Calculated properties

We ran RPBE ΔSCF on r2SCAN+rVV10 geometries on a C atom (in C8H20N2Si; bonded to 3 H and C; one of 4 alike) of reacted SiH2(NEt2)2 (split into C8H20N2Si (on Ru) and 2 × H (on Ru)) on bare Ru(0001) (coverage 0.63 per nm²) (remark: its lab check passed, but had no case like this; other products may be lower; a charge-transfer final state, so the main line may lie higher) and found that its binding energy E$_{b}$ of the carbon 1s level with respect to the Fermi energy after calibration to one experimental line is 284.99 eV.